DFT (r2SCAN) gives a Sb_Sn center in hexagonal Sn2Ni4CaSr (No. 187) (substitution level 1/8) a lattice constant a of 4.333 Å, a lattice constant c of 10.12 Å, a mean distance from the doped site to its 6 nearest neighbours of 2.519 Å and a change in volume per atom of -0.274 %.
PET-MAD-S 1.6 (machine-learned potential) predicts that an Y_La^× center in tetragonal YLa2MgO (No. 123) (30 atoms per supercell, pure elements as reference) has a defect formation energy of 0.1 eV.
r2SCAN+rVV10 predicts that a Nb_W center (next to 6 Se) in monoclinic MoW3S2Se6 (No. 8) (substitution level 1/6) has a calculated widest gap near the Fermi level of 0.779 eV and a calculated gap between filled and empty levels of 0.000 eV.
mBEEF predicts that La substituting for Sr (4-fold site) in Sr5Ag3 (Fmmm) (1 in 20) (remark: doubtful: it includes the strain energy of another functional's geometry) has a substitution energy of 0.3 eV.
DFT (r2SCAN) predicts that tetragonal Ca3Sr4 (No. 139) has a volume of 50 Å³/atom.
MS0 gives the (110) surface plane of monoclinic Al3Au2Ba (No. 12) (thickness t = 12.5 Å) (remark: doubtful: it includes the strain energy of another functional's geometry) a surface energy of 1.0 J/m2.
DFT-PBEsol predicts that a W_Mo center in tetragonal Ir2MoMg (No. 123) (substitution level 1/8) has a density of states within about 0.4 eV of the Fermi level of 0.581 states/eV per atom.
DFT-PBEsol gives Cu substituting for Fe in Fe2O3 (R-3c) (1 in 16) (remark: doubtful: the cells may be in different spin or electronic states, so their differences needn't come from the stated change) a density of states within about 0.4 eV of the Fermi level of 0.737 states/eV per atom.
HSE12s predicts that rhombohedral NiPd2Co2 (No. 160) (remark: doubtful: the run may have ended in a false, metastable or unconverged electronic or spin state) has a net moment of 1.2 μB/atom.
DD-RSH-CAM gives a Vac_O^× center (site 4 of 9) in triclinic US2O9 (No. 2) (supercell of 24 atoms) a calculated widest gap near the Fermi level of 7.489 eV and a calculated gap between filled and empty levels of 7.489 eV.
hybrid DFT (HSE06) predicts that the (110) surface of beta-PbO2 (P42/mnm) (14.1 Å film) has a calculated smallest direct gap of 0.716 eV.
hybrid DFT (HSE06) predicts that a Cu_Mo center (10-fold site) in monoclinic Al4Mo (No. 8) (substitution level 1/6) has a density of states within about 0.4 eV of the Fermi level of 0.225 states/eV per atom.